r²SCAN+rVV10, calibrated gives Sr<sub>2</sub>Ir<sub>2</sub>Sn [Immm, no. 71] (element: Sn) a ¹¹⁹Sn isomer shift of 1.69 mm/s.

phonons at Γ and the response to a field (r²SCAN) predicts that SrGa<sub>2</sub>As<sub>2</sub> [P2/m, no. 10] has a relative permittivity ε<sub>r</sub> (static, AMSET input) of 17.4 and an effective polar optical phonon energy of 24 meV.

r2SCAN meta-GGA predicts that CoAs2 [P21/c] has a bulk elastic modulus of 142 GPa.

r2SCAN meta-GGA gives Heusler Pd<sub>2</sub>ZrAl a crystal density of 8.30 g/cm^3, a decomposition energy ΔE<sub>d</sub> (compound minus competing phases) of 27 meV atom⁻¹, a cohesive energy per atom of 5.20 eV/atom and an electronic density of states at the Fermi level N(E<sub>F</sub>) of 0.64 per eV per atom.

r²SCAN+rVV10 gives Cd<sub>3</sub>AsCl<sub>3</sub> [Pnma, no. 62] a crystal density of 4.61 g/cm^3, a decomposition energy ΔE<sub>d</sub> (compound minus competing phases) of 11 meV atom⁻¹ and a cohesive energy per atom of 2.53 eV/atom.

r2SCAN meta-GGA gives antiperovskite La3InO [Pm-3m] an average volume per atom of 26.3 A^3/atom.

r2SCAN meta-GGA predicts that LiSrVF<sub>6</sub> [P-31c, no. 163] has an average volume per atom of 13.6 A^3/atom.

DFT (PBEsol) gives Mn2Pd5Zn [Cmmm] a phonon-limited electrical resistivity at room temperature in the lowest-resistivity direction of 4.56 μΩ·cm, an average phonon-limited current spin polarization of 61 %, an absolute value of the average spin polarisation of the phonon-limited current of 61 % and a phonon-limited current spin polarization P, maximized over direction of 64 %.